Calculated properties

compound & case & method & remark & result \\
\hline
the gas-phase protolysis HfI4 + HCOOH → Hf(HCOO)I3 + HI & - & collision-limit rate theory on r²SCAN-D4//ωB97X-D3(BJ) & the same calculation in ωB97M-V missed its lab check on rates; no saddle was found, and the real rate may be far lower; a second search found a slower path, over a saddle & upper limit to log₁₀ k at 100 °C (high-pressure limit, k in cm³ molecule⁻¹ s⁻¹) -9.5; upper limit to log₁₀ k at 200 °C (high-pressure limit, k in cm³ molecule⁻¹ s⁻¹) -9.4; upper limit to log₁₀ k at 300 °C (high-pressure limit, k in cm³ molecule⁻¹ s⁻¹) -9.4; upper limit to log₁₀ k at 400 °C (high-pressure limit, k in cm³ molecule⁻¹ s⁻¹) -9.4 \\
an extra Au atom in amorphous La2O3 & charge +3, mean over cells' lowest sites & DFT-r2SCAN & a learned potential made the glass & Bader charge of Au 0.99 e; net spin moment 0.0 μB \\
amorphous In-Ga-Zn oxide (In:Ga:Zn = 3:1:1) & O atom (neighbours Zn at 1.90 Å (which has 4 O), In at 2.15 Å (5 O), Zn at 2.17 Å (4 O), In at 2.20 Å (5 O); 2.13 Å from the defect) at an O vacancy holding one H (charge +1; as H on metal; the missing O was bonded to 2 In and 2 Zn; nearest metals Zn at 1.5 Å, In at 2.2 Å, In at 2.3 Å, Zn at 2.3 Å and Zn at 3.4 Å) & HSE06 ΔSCF on r²SCAN geometries & not checked against measurements; a learned potential made the glass; without the cell's charged background, about 0.2 eV higher per unit of positive charge & O 1s core-level shift (CLS) from the mean O binding energy in the pristine film -0.69 eV \\
the gas-phase reaction Al(SiCl3)Cl2 → AlCl2 + SiCl3 & - & a collision-limit estimate on CCSD(T)//PBE0-D3(BJ) & not checked against measurements & common logarithm of an upper bound on the high-pressure-limit rate constant in s⁻¹ at 200 °C -13.5; common logarithm of an upper bound on the high-pressure-limit rate constant in s⁻¹ at 300 °C -7.8; common logarithm of an upper bound on the high-pressure-limit rate constant in s⁻¹ at 400 °C -3.8 \\